{"compound": "monoclinic (NH4)2MoCl6", "space_group": "C2/m", "method": "r2SCAN+U+rVV10", "hole effective mass at 2 degrees from the direction perpendicular to the bc plane [m_0]": 10, "hole effective mass along [010] [m_0]": 12, "hole band mass in a direction inclined at 2° to [001] [m_0]": 12}